* orthorhombic Zr$_{3}$NiO (#63), biaxially strained by +2% in the (001) plane: HSE06 D(E) averaged from about 0.2 eV below to about 0.2 eV above E$_{F}$ 0.480 states/eV per atom, E$_{strained}$ − E$_{unstrained}$ 12.46 meV/atom, average in-plane stress (tensile positive) 6.106 GPa
* RuCoGa2 (P4/mmm), on the lattice of RuPtGa2: WC D(E) averaged from about 0.2 eV below to about 0.2 eV above E$_{F}$ 0.679 states/eV per atom, average Fermi velocity 3.544 10⁵ m/s, spin polarization around the Fermi energy -38.44 %, highest spin moment of any atom 0.416 Bohr magnetons